Simulation summary

Crystal	Space group	Case	Functional	Workfunction [eV]
CoPt2Cu2	R3m	(11-20) surface, 8.0 Å film	r²SCAN	4.75